Simulation summary

crystal & space group & case & functional & result \\
\hline
TaO & Pm-3m & Sb substituting for Ta, 1 in 12 & r²SCAN & a 4.246 Å; mean distance between the dopant and its 4 nearest neighbours 2.287 Å; change in average atomic volume 2.654 % \\
VGaO2 & R-3m & - & GGA-PBEsol & compression modulus 104 GPa \\